DFT results

Mg3PtPd2 (#123), (101) surface plane, 11.5 Å slab | vdW-DF-cx | density of states N(E) averaged over approximately EF ± 0.2 eV: 0.303 states/eV per atom
BaCuZn2 (#166), (11-20) surface plane, 4.3 Å slab | SOGGA | density of states N(E) averaged over approximately EF ± 0.2 eV: 0.742 states/eV per atom
HfCuGe2 (P4/nmm), (101) surface, 6.9 Å film | DFT (r2SCAN) | density of states N(E) averaged over approximately EF ± 0.2 eV: 0.562 states/eV per atom
RuPtZnAl (#216), (110) surface plane, 4.2 Å slab | hybrid DFT (HSE06) | density of states N(E) averaged over approximately EF ± 0.2 eV: 0.503 states/eV per atom